Calculated properties

According to r2SCAN, VAu in P21/m (remark: without LO-TO splitting) has a highest phonon wavenumber at q = 0 (without LO–TO splitting) of 275 cm⁻¹.